DFT results

B2GP-PLYP-D3(BJ)//ωB97X-D3(BJ) gives dissociative electron attachment to gas-phase CoH(CO) yielding Co(CO)⁻ + H (remark: not checked against measurements) a thermodynamic threshold (T = 0 K) of 2.39 eV.
r2SCAN gives Ru migration by the interstitial mechanism in 3C-SiC in F-43m (path: the lowest for long-range travel, charge +2) (remark: not checked against measurements) an activation energy for migration of 3.15 eV.
HSE06 on r2SCAN geometries predicts that a Zn atom (bonded to 4 O; 3.37 Å from the defect) at an O vacancy holding two H (charge +2; as one H on metal and a hydroxyl; the missing O was bonded to 2 In and 2 Zn; nearest metals Zn at 1.8 Å, In at 2.1 Å, In at 2.4 Å, Zn at 3.0 Å and Ga at 3.4 Å) in amorphous In-Ga-Zn-O (In:Ga:Zn = 1:1:2) (remark: such values missed their lab check; a learned potential made the glass) has a C_Q(⁶⁷Zn) of 20.4 MHz.
LAK on r2SCAN geometries predicts that an H atom (neighbours Ga at 1.83 Å (which has 4 O), In at 1.88 Å (4 O); nearest O at 2.47 and 2.67 Å) at an O vacancy holding one H (charge -1; as H on metal; the missing O was bonded to 2 In and 1 Ga; nearest metals Ga at 1.8 Å, In at 1.8 Å, In at 2.0 Å, Ga at 3.2 Å and Ga at 3.2 Å) in amorphous In-Ga-Zn oxide (In:Ga:Zn = 1:3:2) (remark: such values missed their lab check, which had only other elements; a learned potential made the glass; it may ionize in a larger cell; metals trap two of the electrons, and in HSE06 such forms are almost never as stable as charge +1) has a C_Q(²H) of 0.038 MHz and a η_Q of 0.86.
rev-vdW-DF2 with spin-orbit coupling gives a 5-layer stack of BN in Ab Bc Ca Ac Ba stacking (atomic planes listed from the bottom, A/B/C for anions and a/b/c for cations) (remark: not checked against measurements) a M-valley conduction band edge E_c relative to the vacuum level on the upper side of -1.946 eV, a CBM weight on layer 1 from the bottom of 2 %, a CBM weight on layer 2 from the bottom of 13 %, a CBM weight on layer 3 from the bottom of 41 %, a CBM weight on layer 4 from the bottom of 36 % and a CBM weight on layer 5 from the bottom of 8 %.
HSE06 ΔSCF on r2SCAN geometries predicts that a defect pair of sulfur incorporated on the oxygen sublattice and the oxygen vacancy in alpha-quartz SiO₂ (charge 0, atom: Si with 2 O at 1.62 to 1.63 Å, 1 S at 2.09 Å and 1 Si at 2.39 Å, 1.3 Å from the defect) (remark: such values missed their lab check; the frozen core may make Si's shifts 10 to 20% too large) has a binding-energy shift of the Si 2p photoemission peak from its position in the defect-free material of -1.00 eV.
PBE0-D3(BJ)/SMD//B3LYP-D4 gives the aqueous cleavage of the Si-N bond of Si(NHSiH3)2F-NHSiH3 (a cluster model of silicon nitride) by water (helped by HF) (3 further explicit waters, etchant at 1 mol/L, associative path) (remark: this method missed its lab check; the change with temperature is unreliable; ωB97M-V's Si-N barriers are far below those from measured etch rates) a lg(k/s⁻¹) per bond from Eyring theory at 80 °C and c(etchant) = 1 mol/L of 2.8.
r2SCAN gives an O atom (bonded to 2 In and 1 Zn; 3.52 Å from the defect) at interstitial H (charge +1; as a hydroxyl; nearest metals Zn at 2.3 Å, Ga at 2.4 Å, Zn at 2.9 Å, Zn at 3.0 Å and In at 3.0 Å) in amorphous In-Ga-Zn-O (In:Ga:Zn = 2:1:1) (remark: not checked against measurements; a learned potential made the glass; the structure isn't a minimum in HSE06; without the cell's charged background, about 0.2 eV higher per unit of positive charge; with the core hole its sign may differ) a ΔE_B(O 1s, initial state) with respect to the pristine-film O average of -0.20 eV and an initial-state O 1s core-level binding energy shift relative to the same atom in the defect-free structure of 0.16 eV.
PBEsol gives cubic NaCl-structured Ga₀.₇₅Sc₀.₂₅N with anion-site O (6.25% of anion sites) compensated by cation-site vacancies (2.08% of cation sites) (fully relaxed, single Ga₃₅Sc₁₂N₄₅O₃ SQS) (remark: the same calculation in r2SCAN+rVV10 missed its lab check) a ΔE relative to wurtzite of 402.3 meV per formula unit.
HSE06 (relaxed in HSE06) + transition-state theory with r2SCAN prefactors predicts that H_i in low-density a-InGaZnO₄ (ρ = 4.75 g/cm³) (averaged over sites) (remark: a learned potential made the glass; not checked against measurements; in r2SCAN it would probably ionise first at some sites; a larger cell would probably lower r2SCAN's barrier at some sites) has a log10 hopping rate [s⁻¹], metal-bound H to OH, lowest-E_a hop, charge state -1, 100 °C of -1.8, a log10 hopping rate [s⁻¹], metal-bound H to OH, lowest-E_a hop, charge state -1, 250 °C of 2.5 and a log10 hopping rate [s⁻¹], metal-bound H to OH, lowest-E_a hop, charge state -1, 400 °C of 4.9.
r2SCAN with HSE06 band edges gives carbon in an interstitial position in rutile SnO₂ (remark: a further charge may be stable; a lower state may be missing; a charge may not be stable) an upper limit of the stable charge-state range of 4 e.
r2SCAN + T-matrix and Boltzmann transport gives In on Al's site in zinc-blende AlP in F-43m (neutral, 1e20 defects/cm³) (remark: this method missed its lab check) a lattice thermal conductivity at 300 K with a boundary scattering length of 20 nm of 11.4 W/(m K), a lattice thermal conductivity at 300 K with a boundary scattering length of 100 nm of 22.4 W/(m K) and a lattice thermal conductivity at 300 K with a boundary scattering length of 1000 nm of 34.2 W/(m K).
PBEsol on HSE06 geometries predicts that titanium incorporated on the hafnium sublattice in hafnium zirconium oxide (HfZrO₄) in Pc (polar orthorhombic phase, Hf and Zr in alternate (001) planes, charge -2, spin 1, about C1 symmetry, nucleus: Hf with 7 O at 2.06 to 2.23 Å, 3.46 Å from the atom with the most spin) has a Voronoi atomic spin population ρ of 0.017 electrons.
r2SCAN with half a core hole predicts that an O atom (of a hydroxyl; neighbours In at 2.08 Å (which has 4 O), In at 2.15 Å (6 O); H at 0.985 Å; 0.98 Å from the defect) at interstitial H (charge +1; as a hydroxyl; nearest metals Ga at 2.4 Å, In at 2.4 Å, In at 2.7 Å, Zn at 2.8 Å and Zn at 3.0 Å) in amorphous In-Ga-Zn-O (In:Ga:Zn = 2:1:2) (broadening of 1 eV, energy axis shifted so the ZnO peak matches experiment) (remark: not checked against measurements; a learned potential made the glass) has an oxygen K-edge photoabsorption cross section at peak 1 of 3 of 0.66 Mb, a cross section at the 2nd of 3 maxima in the O K-edge NEXAFS of 1.29 Mb and an O K-edge absorption cross section at the 3rd of 3 peaks of 0.41 Mb.
HSE06 predicts that iron incorporated on the aluminum sublattice in wurtzite AlN (lowest-energy configuration for each charge state) (remark: not checked against measurements) has a minimum principal component of the elastic dipole tensor for q = 0 (positive = expansive) of 3.3 eV, an intermediate principal elastic dipole component, charge 0 (sign convention: positive = expansive) of 3.7 eV and an elastic dipole tensor, max. principal value (q = 0, > 0 for expansion) of 3.7 eV.
one-shot HSE06 on r2SCAN+rVV10 orbitals and geometries predicts that a free-standing wurtzite (P6_3mc) GaN(101̄0) slab with 6 cation layers (pristine surfaces, ε_biaxial = +2%) (remark: not checked against measurements; the k-mesh can miss a band edge) has an electron affinity E_vac − E_C (bulk E_C, avg. of both faces) of 3.69 eV.
ωB97M-V//ωB97X-D3(BJ) predicts that an intermediate of the gas-phase abstraction MoO2I2 + H → MoO2I + HI (doublet, with both the old and the new bonds) (remark: not checked against measurements) has a 298 K enthalpy referenced to the isolated reactants of -90.1 kJ mol⁻¹.
r2SCAN gives an In atom (bonded to 5 O; 3.70 Å from the defect) at interstitial H (charge -1; as a hydroxyl; nearest metals Ga at 2.3 Å, Zn at 2.5 Å, Zn at 2.5 Å, Zn at 2.5 Å and Ga at 2.6 Å) in amorphous In-Ga-Zn-O (In:Ga:Zn = 4:2:3) (remark: not checked against measurements; a learned potential made the glass; it may ionize in a larger cell; metals trap two of the electrons, and in HSE06 such forms are almost never as stable as charge +1; without the cell's charged background, about 0.2 eV higher per unit of positive charge; with the core hole its sign may differ) a ΔE_B(In 1s, initial state) with respect to the pristine-film In average of -0.14 eV and an initial-state In 1s core-level binding energy shift relative to the same atom in the defect-free structure of 0.11 eV.
PBE0-D3(BJ) gives the gas-phase reaction CoF2 + SiH4 → CoHF + SiH3F (remark: not checked against measurements) a reaction enthalpy at 298 K of -5.4 kJ mol⁻¹ and a ΔS_rxn at 298 K and 1 bar of 16 J/(mol K).
r2SCAN+rVV10 predicts that an MFM capacitor at V = 0 (film: Pca21 Hf₀.₅Zr₀.₅O₂ (111), both electrodes: Ru (0001)) (6-cation-layer ordered-alloy film, hcp Ru coherently strained to it, single domain, abrupt interfaces, cubic fluorite as the polarization reference, 1/2 F added at the top contact per cation of the outermost layer, polarized downward) (remark: not checked against measurements) has a zero-field OOP polarization of the mid-film geometry (ref. cubic fluorite) of 34.7 μC/cm2, a displacement field D in the middle of the film of 35.6 μC/cm2, a mid-film ε_⊥ (vs. bulk clamped to the film's in-plane lattice) of -0.1 % and an average out-of-plane polar cation–anion displacement in the bulk of 0.17 Å.
ωB97M-V//ωB97X-D3(BJ) predicts that the gas-phase dissociation SnMe3(NSi2H6)⁻ → SnMe3⁻ + NSi2H6 (remark: not checked against measurements; the ion is at best metastable) has an energy change on dissociation at 0 K of 2.19 eV.
transition-state theory on rev-vdW-DF2//r2SCAN+rVV10 predicts that the reaction SiHCl3(g) → SiCl3* + H* (dissociative adsorption) at the two atoms of one dimer (bare Ge and bare Ge) on otherwise H-covered Si(001)-2×1 (2.36 nm² cell) (remark: r2SCAN+rVV10 missed its lab check on barriers) has a log10 of the reaction rate per free site in s⁻¹ from the gas at 1 Torr and 400 °C of -1.0, a log10 of the reaction rate per free site in s⁻¹ from the gas at 1 Torr and 600 °C of -0.4, a log10 of the reaction rate per free site in s⁻¹ from the gas at 1 Torr and 800 °C of 0.0, a log10 of the reaction rate per free site in s⁻¹ from the gas at 1 Torr and 1000 °C of 0.3, a log₁₀ of the first-order rate constant for reaction from the adsorbed state, in s⁻¹, at 400 °C of 7.7 and a log₁₀ of the first-order rate constant for reaction from the adsorbed state, in s⁻¹, at 600 °C of 8.7.
PBEsol gives the band of the antisymmetric B-H stretch of BH2 bonded to two Ge (one mode per cell) at the reacting site after the step BH3(g) + H* → BH2* + H2(g) (at a surface Ge atom next to Ge) on H:Si(001)-2×1 (cell covering 2.4 square nanometres) (remark: not checked against measurements; the product may have lower forms; rough, from few k-points) an IR intensity per cell summed over both in-plane directions of 41 km/mol.
PBEsol with spin–orbit coupling + Landauer transport gives the asymmetric 52.2° grain boundary (5 -11 3)/(-5 -9 7) (Σ31) in fcc Ir (remark: the same calculation in r2SCAN missed its lab check) a specific resistance (resistance × area) of 0.606 fΩ m², a mean reflection coefficient for electrons arriving from the (5 1̄1 3) grain of 54.5 %, a mean reflection coefficient for electrons arriving from the (5̄ 9̄ 7) grain of 52.6 % and a ballistic Landauer conductance per unit area of 0.8830 ×10¹⁵ S/m².
scalar-relativistic ωB97M-V gives an isolated system of one neutral oxygen atom and one neutral calcium atom (lowest electronic state found, head-on collision, vs. center-of-mass energy) (remark: not checked against measurements) an apsis of the collision at 1 eV of 1.342 Å, an apsis of the collision at 3 eV of 1.282 Å, an apsis of the collision at 10 eV of 1.142 Å, an apsis of the collision at 30 eV of 0.955 Å, an apsis of the collision at 100 eV of 0.745 Å and an apsis of the collision at 300 eV of 0.561 Å.
harmonic transition-state theory on optB88-vdW//rev-vdW-DF2 predicts that AlHF* dissociation to AlF* + H* at the (110) surface of tungsten (remark: the same calculation in rev-vdW-DF2 missed its lab check on barriers) has a log10 of the forward rate constant in s⁻¹ at 200 °C of 12.6, a log10 of the forward rate constant in s⁻¹ at 300 °C of 12.7, a log10 of the forward rate constant in s⁻¹ at 400 °C of 12.8 and a log10 of the reverse rate coefficient in s⁻¹ per surface site at 300 °C, for unit coverages of the reacting species of 11.6.
r2SCAN+rVV10//rev-vdW-DF2 predicts that H₂O on Si-terminated MnP-type RhSi(011), axes b < a < c (remark: the same calculation in rev-vdW-DF2 missed its lab check on binding energies) has a Gibbs free energy change on adsorption (harmonic) at 200 °C and 10 Pa of 0.34 eV, a Gibbs free energy change on adsorption (harmonic) at 300 °C and 10 Pa of 0.56 eV and a Gibbs free energy change on adsorption (harmonic) at 400 °C and 10 Pa of 0.77 eV.
one-shot HSE06 on r2SCAN+rVV10 orbitals and geometries predicts that a free-standing (01-11) film of 6 cation layers cut from hexagonal (P-3m1) La2O3 (indexed on a 3.9 × 3.9 × 6.1 Å cell, 2×1 cell, with 3 × (O replaced by NH) on each face per 55 Å² cell) (remark: not checked against measurements; sensitive to the arrangement of H) has an ionisation potential shift relative to the clean slab (measured from the bulk valence band maximum, averaged over the two faces) of -0.06 eV.
ωB97M-V/C-PCM//B3LYP-D4 predicts that Si–N bond rupture upon HCl attack on the silicon nitride model compound Si(OH)₃-NH₂ in aqueous media (3 additional explicit water molecules, 1 M preassociated etchant, associative pathway) (remark: this method missed its lab check; ωB97M-V's Si-N barriers are far below those from measured etch rates) has a free energy of activation ΔG_act (25 °C, max. rise from reactants or any prior minimum) of 48.8 kJ mol⁻¹ and a log10 of the per-bond transition state theory rate in s⁻¹ at 25 °C with 1 M preformed etchant complex of 4.2.
harmonic transition-state theory on rev-vdW-DF2 predicts that the conversion of one adsorbed N₂H₄ to 2 adsorbed NH₂ species on the molybdenum (110) surface precovered by CH₂CHCH₂ at an areal density of 2.7 per nm² (1.12 nm² of surface per periodic cell) (remark: this method missed its lab check on clean surfaces' barriers; any barrier to entering the layer is left out) has a log₁₀ of the reaction probability per gas-surface collision at 300 °C, without blocking by the layer of 0.0.
transition-state theory on RPBE-D3(0) on r2SCAN+rVV10 geometries gives one Ar atom on free-standing graphene with a divacancy whose 4 rim atoms are replaced by O (remark: not checked against measurements; rough, by a factor of ten or more; no tunnelling) a base-10 logarithm of the membrane-crossing rate per opening in s⁻¹ from the gas phase at 1 bar and 25 °C of -92.3 and a base-10 logarithm of the membrane-crossing rate per opening in s⁻¹ from the gas phase at 1 bar and 400 °C of -37.7.
ωB97M-V//r2SCAN+rVV10 predicts that the reaction MoO2Cl2 → MoO2Cl* + Cl* at a full inhibitor layer of aniline (bound by aniline → aniline*; 0.9 per nm²) on amorphous Al2O3 with 7.2 F per nm² (1.11 nm² cell) (remark: not checked against measurements; in the adsorbed product the ligand only bridges to the surface; one patch of a glass that a learned potential made; the slab has a lower form) has a ΔE_rxn (separated reactants → adsorbed products) of -0.73 eV.